Relaxed structures from a DFT study of N on Ge's site next to Sn on Ge's site in Ge (Fd-3m)

They can include metastable forms and reference structures, such as a clean host or a free molecule. Learned potentials proposed many of the starting structures, and made any amorphous part.

A periodic cell (Ge254NSn, charge +1), relaxed in r2SCAN:
256
Lattice="-11.3521 11.3521 11.3521 11.3521 -11.3521 11.3521 11.3521 11.3521 -11.3521" pbc="T T T"
Ge 12.768 9.934 -9.935
Ge 9.927 12.772 -9.925
Ge 8.506 8.539 -8.486
Ge 8.501 14.19 -8.5
Ge 7.088 7.101 -7.085
Ge 9.93 9.946 -7.08
Ge 7.073 12.772 -7.071
Ge 8.506 5.683 -5.665
Ge 5.669 8.52 -5.667
Ge 11.346 8.48 -5.708
Ge 8.508 11.361 -5.661
Ge 5.643 14.195 -5.642
Ge 7.093 4.259 -4.253
Ge 12.768 4.253 -4.254
Ge 9.93 7.096 -4.254
Ge 15.602 7.087 -4.265
Ge 12.768 9.909 -4.277
Ge 4.25 7.103 -4.249
Ge 7.086 9.939 -4.249
Ge 4.203 12.772 -4.202
Ge 8.515 2.841 -2.836
Ge 14.189 2.836 -2.835
Ge 5.67 5.68 -2.834
Ge 11.348 5.673 -2.836
Ge 17.022 5.673 -2.842
Ge 2.828 8.523 -2.827
Ge 8.508 8.519 -2.834
Ge 14.18 8.5 -2.843
Ge 11.351 11.339 -2.849
Ge 5.666 11.361 -2.827
Ge 2.769 14.223 -2.762
Ge 7.099 1.422 -1.418
Ge 12.772 1.417 -1.416
Ge 18.447 1.419 -1.417
Ge 4.257 4.256 -1.418
Ge 9.926 4.262 -1.416
Ge 15.608 4.257 -1.418
Ge 1.416 7.093 -1.415
Ge 7.077 7.112 -1.417
Ge 12.767 7.09 -1.417
Ge 9.933 9.932 -1.418
Ge 4.215 9.973 -1.417
Ge 7.096 12.773 -1.415
Ge 4.271 15.615 -1.424
Ge 1.452 18.481 -1.425
Ge 1.26 12.929 -1.204
Ge 2.838 0.001 -0.001
Ge 19.865 0.002 0.005
Ge 5.676 2.837 0.001
Ge 11.349 2.839 0.002
Ge 17.028 2.838 0.001
Ge 2.837 5.673 0.002
Ge 8.503 5.686 0.002
Ge 14.202 5.688 0.001
Ge 0.001 8.513 0.002
Ge 5.65 8.539 0.006
Ge 11.352 8.513 0.001
Ge 2.792 11.397 0.042
Ge 8.516 11.352 0.002
Ge 5.676 14.188 0.003
Ge 2.769 16.952 -0.032
Ge -0.002 19.866 0
N 0.083 14.106 0.084
Ge -1.204 12.93 1.261
Ge 1.259 15.393 1.261
Ge 12.77 -1.419 1.42
Ge 18.444 -1.415 1.426
Ge 4.256 1.418 1.42
Ge 9.927 1.412 1.418
Ge 15.608 1.419 1.42
Ge 1.42 4.254 1.422
Ge 7.095 4.256 1.42
Ge 12.777 4.262 1.418
Ge -1.417 7.092 1.418
Ge 4.259 7.09 1.422
Ge 9.933 7.094 1.42
Ge 1.43 9.914 1.431
Ge 7.099 9.929 1.422
Ge 4.275 12.759 1.431
Ge 7.096 15.605 1.418
Ge 4.203 18.393 1.418
Ge -1.427 18.481 1.453
Ge 14.185 -2.832 2.846
Ge -0.003 0.001 2.84
Ge 5.669 -0.008 2.835
Ge 11.349 -0.001 2.837
Ge 17.021 0.004 2.847
Ge 2.842 2.836 2.844
Ge 8.513 2.834 2.836
Ge 14.19 2.84 2.837
Ge 0 5.673 2.839
Ge 5.68 5.672 2.843
Ge 11.355 5.676 2.836
Ge -2.829 8.523 2.829
Ge 2.848 8.5 2.849
Ge 8.517 8.508 2.843
Ge 5.689 11.341 2.85
Ge 11.352 11.347 2.844
Ge 0.04 11.397 2.793
Ge 2.792 14.148 2.793
Ge -2.763 14.223 2.77
Ge -0.034 16.952 2.77
Ge 5.666 17.017 2.829
Ge 2.828 19.854 2.829
Ge 9.93 -1.434 4.244
Ge 15.623 4.259 4.244
Ge -1.419 9.974 4.217
Ge -4.204 12.772 4.204
Ge 4.215 15.607 4.217
Ge 1.417 18.392 4.204
Ge 12.769 -4.237 4.281
Ge 4.251 -1.43 4.253
Ge 15.603 -1.414 4.268
Ge 1.418 1.418 4.258
Ge 7.092 1.413 4.253
Ge 12.767 1.421 4.257
Ge -1.42 4.256 4.259
Ge 4.265 4.255 4.267
Ge 9.935 4.254 4.253
Ge -4.251 7.103 4.252
Ge 1.42 7.09 4.261
Ge 7.099 7.09 4.264
Ge 12.776 7.097 4.253
Ge 4.262 9.926 4.264
Ge 9.934 9.924 4.267
Ge 1.43 12.759 4.277
Ge 7.099 12.769 4.261
Ge -1.426 15.615 4.272
Ge -5.644 14.195 5.645
Ge 14.18 -5.671 5.691
Ge 5.669 -2.847 5.671
Ge 11.346 -2.806 5.71
Ge 2.833 -0.008 5.671
Ge 8.506 -0.028 5.652
Ge 14.18 0.009 5.688
Ge -0.001 2.837 5.678
Ge 5.688 2.83 5.689
Ge 11.35 2.839 5.677
Ge -2.836 5.681 5.672
Ge 2.841 5.672 5.682
Ge 8.522 5.667 5.681
Ge 14.217 5.683 5.652
Ge -5.668 8.52 5.671
Ge 0.005 8.539 5.651
Ge 5.681 8.508 5.683
Ge 11.358 8.501 5.69
Ge 2.848 11.341 5.691
Ge 8.517 11.348 5.682
Ge -2.829 11.361 5.667
Ge 0.001 14.188 5.677
Ge 5.649 14.184 5.651
Ge 2.828 17.017 5.667
Ge 12.767 -7.096 7.101
Ge 9.93 -4.26 7.095
Ge 7.088 -1.429 7.089
Ge 12.769 -1.366 7.15
Ge -1.419 1.422 7.101
Ge 4.252 1.413 7.094
Ge 9.925 1.385 7.061
Ge -4.255 4.259 7.095
Ge 1.418 4.256 7.096
Ge 7.116 4.256 7.118
Ge 12.804 4.264 7.061
Ge -7.086 7.101 7.09
Ge -1.418 7.112 7.079
Ge 4.263 7.09 7.1
Ge 9.932 7.073 7.118
Ge -4.251 9.939 7.087
Ge 1.42 9.93 7.1
Ge 7.099 9.927 7.1
Ge -7.073 12.773 7.075
Ge -1.417 12.773 7.098
Ge 4.259 12.769 7.1
Ge 7.077 15.607 7.079
Ge 11.348 -5.678 8.517
Ge 8.505 -2.848 8.507
Ge 5.65 -0.028 8.507
Ge 8.496 2.735 8.498
Ge -2.837 2.841 8.517
Ge 2.835 2.834 8.514
Ge -5.667 5.683 8.507
Ge 0 5.686 8.505
Ge 5.679 5.667 8.524
Ge 11.454 5.693 8.498
Ge -8.487 8.539 8.508
Ge -2.836 8.519 8.51
Ge 2.841 8.508 8.518
Ge 8.522 8.51 8.524
Ge 5.68 11.348 8.518
Ge -5.663 11.361 8.509
Ge 0 11.352 8.517
Ge -8.502 14.19 8.503
Ge 8.503 14.189 8.505
Ge 11.318 0.068 8.59
Ge 9.927 -7.098 9.928
Ge 7.093 -4.26 9.932
Ge 4.242 -1.434 9.932
Ge 9.926 -1.434 9.928
Ge 1.416 1.412 9.929
Ge 7.06 1.385 9.927
Ge -1.417 4.262 9.928
Ge 4.252 4.254 9.937
Ge -4.255 7.096 9.931
Ge 1.418 7.094 9.934
Ge 7.116 7.073 9.934
Ge -7.081 9.946 9.932
Ge -1.42 9.932 9.934
Ge 4.265 9.924 9.935
Ge 9.935 9.937 9.937
Ge -9.927 12.773 9.929
Sn 10.105 4.084 10.106
Ge 8.515 -5.678 11.35
Ge 5.708 -2.806 11.347
Ge 8.589 0.068 11.32
Ge -2.837 5.673 11.35
Ge -5.709 8.48 11.347
Ge 11.349 -8.515 11.351
Ge 2.836 -0.001 11.351
Ge 0 2.839 11.351
Ge 5.675 2.839 11.352
Ge 2.835 5.676 11.357
Ge -0.001 8.513 11.353
Ge 5.688 8.501 11.36
Ge -2.851 11.339 11.353
Ge 2.842 11.347 11.354
Ge 8.496 5.693 11.455
Ge 7.099 -7.096 12.769
Ge 4.279 -4.236 12.77
Ge 1.418 -1.419 12.772
Ge 7.148 -1.366 12.77
Ge -1.418 1.417 12.774
Ge 4.255 1.421 12.769
Ge 1.416 4.262 12.779
Ge 7.06 4.264 12.805
Ge -1.419 7.09 12.768
Ge 4.252 7.097 12.778
Ge -4.279 9.909 12.77
Ge 5.689 -5.671 14.182
Ge 2.845 -2.832 14.187
Ge 5.687 0.009 14.181
Ge -2.836 2.836 14.191
Ge 2.836 2.84 14.192
Ge -0.001 5.687 14.204
Ge 5.65 5.683 14.218
Ge -2.845 8.5 14.182
Ge 4.266 -1.414 15.605
Ge 1.418 1.419 15.61
Ge -1.419 4.257 15.611
Ge 4.243 4.259 15.624
Ge -4.266 7.087 15.604
Ge 2.845 0.004 17.023
Ge -0.001 2.838 17.03
Ge -2.844 5.673 17.024
Ge 1.424 -1.415 18.446
Ge -1.419 1.419 18.448
Ge 0.003 0.002 19.867

A periodic cell (Ge254NSn, net moment 1 μB), relaxed in r2SCAN:
256
Lattice="-11.3521 11.3521 11.3521 11.3521 -11.3521 11.3521 11.3521 11.3521 -11.3521" pbc="T T T"
Ge 12.772 9.929 -9.929
Ge 8.518 8.511 -8.511
Ge 14.19 8.506 -8.506
Ge 11.352 11.349 -8.517
Ge 7.102 7.091 -7.091
Ge 12.773 7.08 -7.08
Ge 9.933 9.931 -7.095
Ge 8.521 5.672 -5.671
Ge 14.193 5.653 -5.653
Ge 5.699 8.511 -5.656
Ge 11.354 8.51 -5.673
Ge 8.487 11.35 -5.705
Ge 7.104 4.252 -4.252
Ge 4.262 7.094 -4.255
Ge 9.94 7.088 -4.251
Ge 9.916 12.768 -4.276
Ge 7.089 15.604 -4.267
Ge 12.776 4.219 -4.219
Ge 7.109 9.932 -4.246
Ge 8.527 2.831 -2.831
Ge 14.212 2.79 -2.79
Ge 5.682 5.672 -2.835
Ge 11.36 5.665 -2.83
Ge 2.841 8.514 -2.838
Ge 8.526 8.51 -2.83
Ge 5.676 11.351 -2.838
Ge 11.343 11.353 -2.848
Ge 2.837 14.191 -2.838
Ge 8.509 14.188 -2.845
Ge 5.673 17.024 -2.845
Ge 1.42 1.42 -1.42
Ge 7.097 1.417 -1.417
Ge 18.454 1.428 -1.427
Ge 9.981 4.209 -1.414
Ge 4.258 4.257 -1.419
Ge 15.617 4.264 -1.427
Ge 1.419 7.096 -1.42
Ge 7.114 7.078 -1.416
Ge 12.774 7.094 -1.417
Ge 4.262 9.93 -1.418
Ge 9.938 9.934 -1.415
Ge 7.094 12.771 -1.42
Ge 4.257 15.609 -1.42
Ge 1.419 18.452 -1.416
Ge 12.975 1.261 -1.261
N 14.278 0.088 -0.088
Ge 2.839 -0.001 0.001
Ge 8.519 0 0.001
Ge 19.862 0.002 -0.001
Ge 0 2.838 -0.001
Ge 5.676 2.839 0.001
Ge 11.424 2.772 0.015
Ge 16.98 2.79 -0.023
Ge 8.542 5.649 0.003
Ge 2.838 5.677 0
Ge 14.191 5.672 -0.001
Ge 5.686 8.505 -0.001
Ge 11.354 8.514 0.003
Ge 2.836 11.351 -0.001
Ge 8.514 11.352 0
Ge 5.679 14.194 -0.001
Ge 2.838 17.029 0
Ge -0.001 19.869 0.003
Sn 12.956 -1.234 1.234
Ge 15.451 1.261 1.215
Ge 7.094 -1.415 1.416
Ge 18.45 -1.423 1.423
Ge 4.256 1.424 1.422
Ge 21.284 1.417 1.416
Ge 9.908 1.451 1.424
Ge 18.409 4.219 1.414
Ge 1.419 4.258 1.419
Ge 7.083 4.271 1.42
Ge 12.767 4.26 1.423
Ge 4.253 7.1 1.419
Ge 9.932 7.096 1.421
Ge 15.607 7.094 1.416
Ge 1.415 9.929 1.418
Ge 7.095 9.933 1.419
Ge 12.767 9.935 1.423
Ge -1.414 12.768 1.419
Ge 4.257 12.772 1.418
Ge 1.419 15.61 1.419
Ge -1.419 18.447 1.421
Ge 8.521 -2.829 2.83
Ge 14.277 -2.849 2.85
Ge 5.675 0.003 2.838
Ge 16.961 -0.015 2.765
Ge 11.34 0.087 2.85
Ge 2.838 2.848 2.847
Ge 14.175 2.772 2.765
Ge 19.855 2.83 2.83
Ge 8.493 2.862 2.841
Ge -0.004 5.673 2.836
Ge 5.668 5.688 2.843
Ge 11.348 5.68 2.841
Ge 17.02 5.665 2.83
Ge 2.835 8.517 2.838
Ge 8.511 8.516 2.842
Ge 14.187 8.514 2.835
Ge 0.002 11.349 2.838
Ge 5.676 11.353 2.837
Ge 11.344 11.353 2.846
Ge -2.826 14.182 2.843
Ge 2.839 14.19 2.837
Ge 0.001 17.025 2.842
Ge 12.776 -4.236 4.236
Ge 9.954 -1.413 4.236
Ge 18.399 1.414 4.208
Ge 15.603 4.209 4.208
Ge -1.427 4.251 4.25
Ge 7.102 -4.252 4.252
Ge 4.258 -1.418 4.257
Ge 15.641 -1.424 4.281
Ge 1.419 1.416 4.252
Ge 7.093 1.425 4.258
Ge 12.766 1.451 4.281
Ge 4.254 4.277 4.274
Ge 9.928 4.265 4.262
Ge 1.416 7.095 4.257
Ge 7.089 7.103 4.265
Ge 12.769 7.096 4.257
Ge -1.42 9.931 4.257
Ge 4.255 9.936 4.258
Ge 9.918 9.936 4.272
Ge -4.238 12.768 4.274
Ge 1.422 12.769 4.258
Ge 7.097 12.773 4.255
Ge -1.412 15.603 4.265
Ge 4.259 15.611 4.255
Ge 14.187 5.649 5.647
Ge 8.519 -5.671 5.671
Ge 14.195 -5.665 5.665
Ge 5.679 -2.836 5.672
Ge 11.36 -2.829 5.669
Ge 2.838 0 5.675
Ge 8.525 0.005 5.665
Ge 14.189 0 5.671
Ge -0.005 2.83 5.664
Ge 5.673 2.845 5.68
Ge 17.02 2.831 5.663
Ge 11.348 2.862 5.696
Ge -2.843 5.672 5.669
Ge 2.835 5.705 5.703
Ge 8.509 5.683 5.681
Ge -0.004 8.511 5.672
Ge 5.668 8.523 5.687
Ge 11.348 8.516 5.679
Ge -2.81 11.35 5.703
Ge 2.839 11.354 5.68
Ge 8.491 11.355 5.699
Ge -5.67 14.188 5.68
Ge 0.008 14.183 5.687
Ge 5.682 14.197 5.669
Ge 7.099 -7.09 7.09
Ge 12.773 -7.088 7.088
Ge 4.259 -4.255 7.093
Ge 9.938 -4.252 7.088
Ge 1.419 -1.419 7.095
Ge 7.102 -1.416 7.088
Ge 12.774 -1.415 7.096
Ge 4.257 1.42 7.095
Ge 9.931 1.425 7.097
Ge 15.607 1.417 7.092
Ge 1.417 4.246 7.081
Ge 7.089 4.267 7.101
Ge 12.769 4.271 7.106
Ge -1.424 7.091 7.087
Ge 4.251 7.144 7.143
Ge 9.925 7.103 7.101
Ge 15.606 7.078 7.076
Ge -4.269 9.932 7.081
Ge 1.415 9.929 7.092
Ge 7.057 9.938 7.133
Ge -7.094 12.771 7.095
Ge -1.371 12.766 7.143
Ge 4.265 12.78 7.088
Ge 8.521 -8.508 8.508
Ge 14.19 -8.51 8.511
Ge 5.682 -5.668 8.508
Ge 11.354 -5.672 8.51
Ge 2.839 -2.837 8.514
Ge 8.517 -2.836 8.51
Ge 5.679 0.001 8.511
Ge 11.352 0.003 8.514
Ge 2.837 2.839 8.513
Ge 8.509 2.845 8.517
Ge -0.004 5.656 8.491
Ge 5.668 5.689 8.522
Ge 11.347 5.688 8.522
Ge -2.859 8.511 8.491
Ge 8.503 8.523 8.522
Ge 14.19 8.505 8.504
Ge -5.676 11.351 8.513
Ge 2.823 8.587 8.581
Ge 0.072 11.337 8.581
Ge 5.628 11.375 8.562
Ge 9.935 -7.093 9.931
Ge 7.097 -4.255 9.931
Ge 4.257 -1.418 9.932
Ge 9.933 -1.418 9.932
Ge 1.415 1.419 9.928
Ge 7.094 1.42 9.933
Ge 12.767 1.424 9.934
Ge -1.421 4.255 9.928
Ge 4.255 4.26 9.935
Ge 9.916 4.277 9.936
Ge -4.26 7.094 9.928
Ge 1.414 7.071 9.901
Ge 7.047 7.144 9.939
Ge -7.096 9.93 9.928
Ge -1.444 9.929 9.901
Ge 9.932 9.936 9.935
Ge 4.099 10.137 10.091
Ge 8.491 -5.699 11.349
Ge 0 2.838 11.349
Ge -2.827 5.687 11.347
Ge -5.677 8.514 11.349
Ge -0.012 8.503 11.265
Ge 5.676 -2.837 11.351
Ge 11.344 -2.846 11.352
Ge 2.836 0.001 11.353
Ge 8.514 0 11.352
Ge 5.676 2.839 11.353
Ge 11.343 2.848 11.352
Ge 2.837 5.681 11.353
Ge 8.487 5.705 11.355
Ge 5.609 8.587 11.367
Ge 9.918 -4.272 12.769
Ge 7.095 -1.419 12.771
Ge -1.419 1.42 12.771
Ge 4.262 1.419 12.775
Ge 7.109 4.246 12.773
Ge -4.25 4.265 12.768
Ge 1.422 4.256 12.768
Ge -7.095 7.096 12.771
Ge -1.398 7.116 12.766
Ge 4.289 7.071 12.776
Ge 8.511 -2.842 14.188
Ge 5.686 0.001 14.199
Ge -2.835 2.842 14.188
Ge 2.841 2.838 14.19
Ge -5.673 5.68 14.188
Ge 0.008 5.684 14.182
Ge 5.699 5.656 14.194
Ge 7.089 -4.265 15.602
Ge 4.253 -1.419 15.604
Ge 1.419 1.42 15.609
Ge -1.414 4.264 15.604
Ge 4.262 4.255 15.61
Ge 5.668 -2.842 17.016
Ge 2.838 0 17.028
Ge 0.002 2.842 17.024
Ge 1.418 -1.419 18.447
Ge -1.418 1.421 18.445
Ge 0 0.001 19.866

A periodic cell (Ge254NSn, charge -1), relaxed in r2SCAN:
256
Lattice="-11.3521 11.3521 11.3521 11.3521 -11.3521 11.3521 11.3521 11.3521 -11.3521" pbc="T T T"
Ge 11.346 11.353 -8.511
Ge 7.091 7.092 -7.088
Ge 9.924 9.929 -7.096
Ge 11.347 8.51 -5.675
Ge 8.481 11.35 -5.701
Ge 5.673 8.493 -5.649
Ge 7.093 9.925 -4.251
Ge 12.766 9.933 -4.259
Ge 9.913 12.77 -4.273
Ge 7.085 15.6 -4.271
Ge 4.26 7.073 -4.236
Ge 9.934 7.083 -4.249
Ge 5.685 5.657 -2.825
Ge 11.358 5.656 -2.835
Ge 2.838 8.51 -2.835
Ge 8.518 8.507 -2.834
Ge 14.183 8.512 -2.839
Ge 5.675 11.35 -2.836
Ge 11.341 11.354 -2.848
Ge 2.835 14.191 -2.836
Ge 15.632 4.276 -1.457
Ge 4.261 4.242 -1.409
Ge 10.018 4.163 -1.404
Ge 1.421 7.092 -1.416
Ge 7.126 7.059 -1.414
Ge 12.772 7.084 -1.419
Ge 4.264 9.923 -1.417
Ge 9.936 9.929 -1.419
Ge 7.096 12.773 -1.421
Ge 4.258 15.611 -1.421
Ge 17.024 2.835 -0.055
Ge 2.839 -0.005 0.003
Ge 8.541 -0.003 0.006
Ge 11.485 2.695 0.003
Ge 5.686 2.827 0.005
Ge 8.565 5.621 -0.003
Ge 2.839 5.669 0.001
Ge 14.194 5.659 -0.008
Ge 5.693 8.493 -0.003
Ge 11.354 8.508 0.001
Ge 2.836 11.352 -0.003
Ge 8.517 11.352 -0.004
Ge 5.681 14.196 -0.001
Ge 2.837 17.032 -0.004
Sn 15.353 1.164 1.136
Ge 1.415 -1.417 1.42
Ge 7.107 -1.418 1.418
Ge 12.969 -1.22 1.392
Ge 4.259 1.42 1.426
Ge 21.274 1.412 1.417
Ge 1.416 4.25 1.417
Ge 7.111 4.241 1.423
Ge 18.428 4.239 1.398
Ge 12.739 4.266 1.413
Ge 4.261 7.087 1.418
Ge 9.924 7.095 1.418
Ge 15.601 7.085 1.417
Ge 1.416 9.932 1.416
Ge 7.094 9.933 1.413
Ge 4.257 12.773 1.414
Ge 1.417 15.609 1.413
Ge -1.42 18.439 1.418
Ge 9.978 1.374 1.452
Ge 2.838 -2.833 2.832
Ge 8.512 -2.844 2.848
Ge 16.98 -0.115 2.818
Ge 5.682 0.002 2.837
Ge 2.838 2.845 2.848
Ge 8.537 2.82 2.833
Ge 14.074 2.791 2.818
Ge 19.84 2.824 2.828
Ge -0.011 5.663 2.832
Ge 5.683 5.668 2.835
Ge 11.333 5.683 2.836
Ge 17.013 5.651 2.828
Ge 2.836 8.508 2.832
Ge 8.506 8.515 2.835
Ge 14.19 8.509 2.841
Ge 5.673 11.35 2.83
Ge -0.007 11.351 2.832
Ge 2.835 14.188 2.83
Ge 0 17.021 2.835
Ge -2.832 19.849 2.836
Ge 14.096 -2.835 2.865
Ge 11.354 -0.093 2.865
Ge 18.383 1.396 4.208
Ge 15.585 4.194 4.208
Ge 1.412 7.086 4.247
Ge -1.429 9.928 4.247
Ge 4.254 9.932 4.25
Ge 9.939 9.93 4.246
Ge 1.417 12.769 4.25
Ge 7.104 12.77 4.235
Ge 4.255 15.619 4.235
Ge 1.415 18.454 4.246
Ge 12.758 -4.285 4.292
Ge 15.579 -1.49 4.284
Ge 4.257 -1.411 4.252
Ge 9.904 -1.431 4.292
Ge 1.414 1.424 4.261
Ge 7.101 1.421 4.261
Ge 12.699 1.39 4.284
Ge -1.437 4.245 4.251
Ge 4.255 4.273 4.273
Ge 9.929 4.254 4.264
Ge 7.088 7.095 4.259
Ge 12.766 7.087 4.256
Ge -4.242 12.77 4.273
Ge -1.421 15.603 4.259
Ge 5.692 14.208 5.636
Ge 8.517 -5.672 5.671
Ge 14.186 -5.694 5.7
Ge 11.338 -2.851 5.694
Ge 5.673 -2.828 5.67
Ge 2.835 0.003 5.676
Ge 8.495 -0.003 5.7
Ge 14.184 -0.005 5.671
Ge -0.006 2.847 5.68
Ge 5.675 2.844 5.678
Ge 11.33 2.836 5.703
Ge 17.009 2.82 5.664
Ge 14.186 5.644 5.651
Ge -2.842 5.673 5.675
Ge 2.836 5.707 5.7
Ge 8.508 5.677 5.677
Ge -5.668 8.51 5.68
Ge -0.011 8.504 5.653
Ge 5.672 8.519 5.676
Ge 11.346 8.511 5.678
Ge -2.808 11.351 5.7
Ge 2.843 11.358 5.668
Ge 8.524 11.356 5.658
Ge -5.672 14.191 5.679
Ge 0.004 14.187 5.676
Ge -2.838 17.023 5.677
Ge 2.84 17.04 5.658
Ge 4.285 12.8 7.05
Ge 12.773 -7.111 7.11
Ge 9.927 -4.262 7.11
Ge 4.253 -4.243 7.08
Ge 7.078 -1.416 7.11
Ge 12.767 -1.422 7.097
Ge 4.253 1.425 7.097
Ge 9.909 1.424 7.116
Ge 15.597 1.408 7.097
Ge 1.413 4.275 7.106
Ge 7.082 4.272 7.104
Ge 12.762 4.256 7.101
Ge -1.42 7.095 7.094
Ge 9.919 7.097 7.103
Ge 15.607 7.076 7.079
Ge 4.244 7.15 7.139
Ge -4.24 9.928 7.106
Ge 1.407 9.922 7.059
Ge 7.107 9.938 7.071
Ge 12.77 9.929 7.093
Ge -7.091 12.768 7.097
Ge -1.365 12.759 7.139
Ge -4.243 15.597 7.104
Ge 1.423 15.623 7.071
Ge 5.682 -5.651 8.49
Ge 11.354 -5.681 8.521
Ge 8.508 -2.835 8.521
Ge 5.661 0.001 8.525
Ge 11.347 0.001 8.517
Ge -2.841 2.843 8.51
Ge 2.835 2.847 8.515
Ge 8.493 2.848 8.527
Ge -5.672 5.675 8.51
Ge 0.008 5.705 8.532
Ge 5.658 5.698 8.523
Ge 11.344 5.682 8.518
Ge -2.81 8.523 8.532
Ge 8.493 8.522 8.517
Ge 14.191 8.504 8.504
Ge -5.668 11.35 8.515
Ge 11.349 11.346 8.513
Ge 5.706 11.389 8.46
Ge -8.514 14.176 8.525
Ge -2.818 14.173 8.523
Ge 2.873 14.221 8.46
Ge 2.807 8.592 8.561
Ge 0.077 11.322 8.56
Ge 9.935 -7.097 9.934
Ge 7.092 -4.254 9.934
Ge 4.244 -1.421 9.938
Ge 9.929 -1.416 9.936
Ge 1.414 1.422 9.927
Ge 7.079 1.425 9.943
Ge 12.76 1.427 9.935
Ge -1.419 4.269 9.93
Ge 4.243 4.273 9.942
Ge 9.896 4.29 9.938
Ge -4.246 7.097 9.93
Ge 12.766 7.099 9.933
Ge 7 7.182 9.948
Ge -7.093 9.929 9.927
Ge 9.921 9.935 9.934
Ge 4.121 10.228 9.918
Ge 1.713 12.636 9.917
Ge -9.937 12.759 9.938
Ge -4.243 12.759 9.942
Ge 7.113 12.795 9.895
Ge 1.399 7.147 9.975
Ge -1.369 9.914 9.975
N 3.248 11.763 10.628
Ge 8.505 -5.684 11.349
Ge 0.003 2.847 11.347
Ge 11.33 2.856 11.349
Ge 8.458 5.728 11.349
Ge -5.668 8.518 11.347
Ge 8.496 11.358 11.344
Ge 11.347 -8.523 11.354
Ge 5.666 -2.842 11.354
Ge 11.348 -2.841 11.351
Ge 2.832 0.002 11.355
Ge 8.506 0.002 11.353
Ge 5.664 2.849 11.357
Ge -2.818 5.697 11.36
Ge 2.834 5.704 11.358
Ge 11.345 8.518 11.353
Ge 5.531 8.648 11.355
Ge 0.091 8.607 11.468
Ge 9.926 -4.263 12.767
Ge 1.42 -1.422 12.772
Ge 7.087 -1.421 12.769
Ge -1.413 1.422 12.762
Ge 4.257 1.422 12.778
Ge 9.924 1.425 12.77
Ge -4.247 4.268 12.764
Ge 1.419 4.27 12.77
Ge 7.078 4.275 12.775
Ge -7.093 7.102 12.762
Ge -1.388 7.128 12.776
Ge 4.211 7.141 12.804
Ge 7.103 9.903 12.765
Ge 8.5 -2.847 14.184
Ge 0.004 0.002 14.185
Ge 5.682 0.001 14.2
Ge -2.833 2.839 14.178
Ge 2.839 2.846 14.189
Ge 8.505 2.846 14.187
Ge -5.676 5.682 14.178
Ge -0.007 5.676 14.2
Ge 5.657 5.7 14.185
Ge 7.081 -4.274 15.604
Ge 4.261 -1.423 15.613
Ge 1.426 1.42 15.604
Ge -1.42 4.252 15.607
Ge 4.258 4.264 15.613
Ge -4.264 7.095 15.607
Ge 2.84 -0.002 17.028
Ge 0.009 2.836 17.022
Ge -1.406 1.416 18.432
Ge -4.253 4.262 18.435
Ge -2.814 2.845 19.842
